cubic TaCo2 [Fd-3m] (under biaxial strain of +1.5% in the (001) plane) was studied in HISS, where its net magnetic moment equals 1.13 μB/atom.
Within r2SCAN, monoclinic Co2Pt3Pd2 [C2/m] (ferromagnetic) is found to have a net magnetic moment of 0.82 μB/atom.
Within MVS, MgMnSi [P4/nmm] (+2.4% uniaxial strain along [001]) is found to have a net magnetic moment of 0.91 μB/atom.
tetragonal CrCu2ZnN [P4/mmm] (under biaxial strain of -3% in the (001) plane) was studied in HSE06, where its net magnetic moment equals 0.63 μB/atom.
Within HSE06, Ba2MnTeO6 [P4/mmm] (P4/mmm order with 67% unlike pairs) is found to have a net magnetic moment of 0.48 μB/atom.
Within HSE06, orthorhombic Cd3MnS3Se [Amm2] (under biaxial strain of +1% in the (001) plane) is found to have a net magnetic moment of 0.62 μB/atom.
Within PBEsol, rhombohedral In2PbFeCl6 [R-3] (-0.8% uniaxial deformation along [11-20]) is found to have a net magnetic moment of 0.40 μB/atom.
Within WC, tetragonal LiFeS2 [I41/amd] is found to have a net magnetic moment of 0.62 μB/atom.
trigonal BaMoPO6 [P312] was studied in PBEsol+SOC, where its net magnetic moment equals 0.11 μB/atom.
TiRu6Ge6 [P6/mmm] was studied in HSE06, where its net magnetic moment equals 0.34 μB/atom.
tetragonal Co4Cu3 [I4/mmm] (under uniaxial strain of -3% in the [100] direction, other dimensions fixed) was studied in r2SCAN, where its net magnetic moment equals 0.99 μB/atom.
tetragonal FeIr2Zn [P4/mmm] (under biaxial strain of +3% in the (001) plane) was studied in TPSS, where its net magnetic moment equals 0.00 μB/atom.